Simulation summary

Q: What does HSE06 ΔSCF on r²SCAN+rVV10 geometries give for a surface Ge atom (bonded to 3 Ge, and to Cl of the adsorbate; 0.5 Å below the adsorbate-free surface's top heavy atom) beside the adsorbed product of the step SiCl3* → SiCl2* + Cl* (earlier: Si2Cl6 dissociates at its bond to SiCl3; SiCl3 = trichlorosilyl) on bare Ge(100), with buckled dimers (p(2×2)) (coverage 0.78 per nm²) (remark: its lab check passed, but had no case like this; a 3p hole stands in for the 3d one; the product may have lower forms)?
A: The core-level Ge 3d5/2 binding energy (from the vacuum level of the adsorbate-free surface, calibrated to one measured line) is 34.33 eV and the core-level Ge 3d5/2 binding-energy shift (relative to the substrate's own line) is 0.51 eV.